First-principles data

formula  symmetry  case  method  remark  result
ZrS₂  -  neutral S_Zr defect in a sheet, periodic cell with 36 atoms  PBEsol  doubtful  valence band maximum below the vacuum level 6.4 eV
(100) AlMn₂B₂ MAB phase surface  #65  7.2 Å slab  PBE  -  surface energy 3.1 J m⁻²